| formula | theory | remark | rate per path of hopping in the easiest direction (25 °C) [s⁻¹] | rate per path of hopping in the easiest direction (100 °C) [s⁻¹] | rate per path of hopping in the easiest direction (250 °C) [s⁻¹] | rate per path of hopping in the easiest direction (400 °C) [s⁻¹] |
|---|---|---|---|---|---|---|
| isolated Mo_ad on Ru(0001) with a 1/4 ML N adlayer | transition-state theory on RPBE | not checked against measurements; the added element's arrangement is assumed; the prefactor is assumed, and may be tenfold off | 5.5 | 1800 | 1.5e+06 | 6.4e+07 |